We ran r²SCAN+SOC on Ag₂HgGeSSe₃ [Cm] (under biaxial strain of +1% in the (001) plane) and found that its theoretical band gap E_g is 0.2 eV.

When Sr2AlNbO6 [Fm-3m] (+4.5% uniaxial strain along [111]) is calculated with HSE06 hybrid DFT, the theoretical band gap E_g is 4.3 eV.

When MgIn₂SnO₆ [R3] (ε = +1% along [11̄00], all other strain components zero) is calculated with HSE06 hybrid DFT, the theoretical band gap E_g is 3.4 eV.

When Pb₆SSe₄Te [P3m1] is calculated with HSE06 hybrid DFT, the theoretical band gap E_g is 0.8 eV.

We ran r²SCAN+rVV10 on sodium tin bromide [Cmc2₁] ((010) biaxial strain, ε_∥ = +1.5%, ε_⊥ = 0) and found that its theoretical band gap E_g is 2.6 eV.

When ordered Lu₂Te₀.₅S₂.₅ [Pm] is calculated with HSE06 hybrid DFT, the theoretical band gap E_g is 1.4 eV.

We ran GW (G0W0 from r²SCAN) on ordered Mg₀.₅Zn₀.₅Se [I4̄2d] and found that its theoretical band gap E_g is 3.5 eV.

We ran DD-r²SCANH on ordered Hf₀.₅Zr₀.₅O₂ [I4̄m2] (under biaxial strain of +1.5% in the (001) plane) and found that its theoretical band gap E_g is 6.5 eV.